First-principles data

Calculations on an O atom (neighbours Ga at 1.82 Å (which has 4 O), Zn at 2.04 Å (4 O), In at 2.15 Å (5 O); 4.0 Å from the defect) at an O vacancy (charge 0; the missing O was bonded to 2 In and 1 Zn; nearest metals Zn at 1.6 Å, In at 1.9 Å, In at 1.9 Å, Ga at 3.3 Å and Zn at 3.6 Å) in amorphous InGaZnO4 cooled from the melt at 3 K/ps with r²SCAN with half a core hole (remark: such values missed their lab check; a learned potential made the glass) yield a shift of the onset of the O K-edge absorption (relative to the same atom without the defect) of -0.39 eV and a shift of the centroid of the O K-edge absorption (relative to the same atom without the defect) of -0.06 eV.